{"formula": "double perovskite MgBa2TeO6", "xc": "HSE06", "total magnetic moment per atom [μB/atom]": 0.00}
{"formula": "trigonal CdLiO", "sg": "P-3m1", "xc": "HSE06", "ΔH_f [eV/atom]": -1.21}
{"formula": "orthorhombic Be3Ru", "sg": "Pmmn", "case": "ion: Be, by: vacancy, directions: 1", "xc": "a learned potential (on structures that it relaxed and DFT didn't)", "Be vacancy migration barrier along the lowest-energy path (machine-learning potential) [eV]": 0.62}
{"formula": "monoclinic TlTeO2F", "sg": "Cm", "xc": "LDA", "total magnetic moment per atom [μB/atom]": 0.00}
{"formula": "trigonal ScHgAgI6", "sg": "P312", "xc": "r²SCAN+rVV10", "V/N [A^3/atom]": 35.1}
{"formula": "orthorhombic KBiO3 (potassium bismuthate)", "sg": "Cmcm", "case": "temperature: 300", "xc": "Boltzmann equation in r²SCAN", "BTE-calculated mean phonon thermal conductivity κ_ph at room temperature using the r²SCAN functional [W/(m·K)]": 10.97, "proportion of κ_L due to wave-like phonon tunnelling at room temperature (Boltzmann equation, r2SCAN) [%]": 2}
{"formula": "rhombohedral NbScN2", "sg": "R3m", "xc": "r2SCAN", "V/N [A^3/atom]": 11.0}
{"formula": "hexagonal PdSrSb", "sg": "P63/mmc", "xc": "r2SCAN", "electron-phonon resistivity at 300 K [uOhm cm]": 32.4}
{"formula": "tetragonal W3Nb", "sg": "P4/mmm", "xc": "PBEsol, quasi-harmonic to first order", "mean linear thermal expansivity at room temperature calculated with the PBEsol functional [×10⁻⁶ K⁻¹]": 4.6, "mean linear CTE (300–1000 K, PBEsol) [×10⁻⁶ K⁻¹]": 4.8, "average Grüneisen parameter at room temperature (PBEsol)": 1.59}
{"formula": "cubic AlLuF6", "sg": "Pn-3", "xc": "r2SCAN", "static dielectric constant": 5.3}
{"formula": "monoclinic PdCs3ClF4", "sg": "P2/m", "xc": "r²SCAN+rVV10", "mass per unit volume [g/cc]": 3.74, "cohesive energy (E_coh) [eV/atom]": 3.62}
{"formula": "CsTaO3", "sg": "Pm-3m", "xc": "r2SCAN", "theoretical minimum direct energy gap [eV]": 2.27}
{"formula": "LiTe3", "sg": "R-3m", "xc": "optB86b-vdW", "theoretical band gap [eV]": 0.00}
{"formula": "Ti2NbMo2", "sg": "I4/mmm", "xc": "PET-MAD, harmonic (on a structure that the potential relaxed and DFT didn't)", "frequency of the softest zone-centre optic mode with a machine-learning interatomic potential (negative when imaginary) [1/cm]": 106, "maximum phonon frequency at Γ from a machine-learned interatomic potential (no NAC) [1/cm]": 262, "lowest vibrational wavenumber among modes that double the unit cell (machine-learned force field, negative when imaginary) [1/cm]": 45, "MLIP minimum phonon frequency ω_min (negative if imaginary, otherwise 0) [1/cm]": 0, "highest phonon frequency from a machine-learned interatomic potential [1/cm]": 263, "mean phonon frequency ⟨ω⟩ (MLIP) [1/cm]": 182}
{"formula": "rhombohedral TlSbF6 (thallium(I) hexafluoroantimonate)", "sg": "R-3m", "xc": "the Bethe-Salpeter equation (on r²SCAN's bands)", "Bethe-Salpeter binding energy E_b of the first singlet exciton [eV]": 1.528, "energy of the first bright exciton relative to the lowest singlet exciton [meV]": 0.000, "first bright exciton's total oscillator strength [per nm³]": 1.78, "singlet–triplet exchange splitting of the lowest exciton [meV]": 487.0}
{"formula": "trigonal Mg2LiSbTe", "sg": "P3m1", "xc": "r²SCAN+rVV10", "V/N [A^3/atom]": 25.0}
{"formula": "rhombohedral MnMgI4", "sg": "R-3m", "xc": "HSE06", "theoretical band gap [eV]": 3.43}
{"formula": "tetragonal Ga3Rb", "sg": "I-4m2", "xc": "r2SCAN", "ΔH_f [eV/atom]": -0.23}
{"formula": "Pb2HgO2I2", "sg": "C2/m", "xc": "DD-r²SCANH with spin-orbit coupling", "DD-r2SCANH minimum direct gap minus fundamental gap [eV]": 0.28}
{"formula": "hexagonal ReHfSi", "sg": "P-62m", "xc": "r²SCAN, for the best-conducting or the mean polarisation", "lowest plasmon resonance energy (max-conductivity or avg. polarization) [eV]": 21.81}
{"formula": "cubic Re2Y", "sg": "Fd-3m", "xc": "anisotropic Eliashberg theory in PBEsol", "superconducting critical temperature T_c (anisotropic Migdal–Eliashberg) [K]": 7.4, "expt.": "Re2Y (C14, P63/mmc): superconducting temperature = 1.83 K"}
{"formula": "rhombohedral MoLiAsO6", "sg": "R3", "xc": "r²SCAN with independent particles and HSE06's gap", "ion-clamped dielectric constant within the independent-particle approximation (IPA)": 5.85, "V_d": 11.6, "variation of the optical absorption onset with polarisation [eV]": 0.01, "maximum theoretical power conversion efficiency (PCE) of a solar absorber layer 500 nm thick [%]": 0.4, "α(589 nm) [per μm]": 0.00}
{"formula": "monoclinic K2I3Br", "sg": "C2/m", "xc": "r²SCAN, of the electrons alone, at long wavelengths", "birefringence": 0.523, "n": 1.810}
{"formula": "orthorhombic PdRhTi4", "sg": "Cmmm", "xc": "phonons alone in r²SCAN, at 300 K", "electron mean free path λ (300 K) [nm]": 7.0}
{"formula": "CaPtBi", "sg": "F-43m", "xc": "r2SCAN", "electrical resistivity due to phonon scattering at room temperature in the direction of highest conductivity, calculated with r²SCAN [uOhm cm]": 35.08}
{"formula": "orthorhombic Cs2GeBrCl3", "sg": "Imm2", "xc": "HSE06", "theoretical minimum direct energy gap [eV]": 1.99}
{"formula": "KGaSbH", "sg": "P63mc", "xc": "HSE06", "theoretical band gap [eV]": 1.54}
{"formula": "monoclinic Ti11Li4B6O12", "sg": "C2/m", "xc": "r²SCAN, harmonic", "minimum optical phonon frequency at q = 0 (r2SCAN, imaginary given as negative) [1/cm]": 40, "highest zone-centre mode frequency from r²SCAN, neglecting LO–TO splitting [1/cm]": 1019, "lowest r2SCAN vibrational frequency among modes that double the unit cell (negative for an imaginary mode) [1/cm]": -122, "r²SCAN minimum phonon frequency (negative if imaginary, otherwise set to 0) [1/cm]": -122, "highest lattice vibrational frequency from the r2SCAN meta-GGA [1/cm]": 1019}
{"formula": "trigonal Pt2AcSrSb2", "sg": "P-3m1", "xc": "PBEsol", "electrical resistivity of a square nanowire 8 nm wide at room temperature [uOhm cm]": 34.3}
{"formula": "tetragonal Ga2MgP4", "sg": "I-42m", "xc": "r²SCAN+rVV10", "ΔH_f [eV/atom]": -0.23}
{"formula": "orthorhombic CoNaF3", "sg": "Cmcm", "xc": "PBEsol", "maximum local moment m_max [Bohr magnetons]": 2.50, "magnetization [T]": 0.00, "energy gain of the FM state over the most stable alternative spin configuration [meV per magnetic atom]": -30, "expt.": "CoNaF3 (Pnma): ordered moment = 3.4 μB (for Co, 4.2 K)"}
{"formula": "LiInSe2", "sg": "Pna21", "xc": "r2SCAN", "electronic contribution to the dielectric constant": 5.27, "minimum optical phonon frequency at q = 0 [1/cm]": 44, "highest zone-centre vibrational frequency including the LO shift [1/cm]": 355, "mean wavenumber of the polar vibrational modes [1/cm]": 151}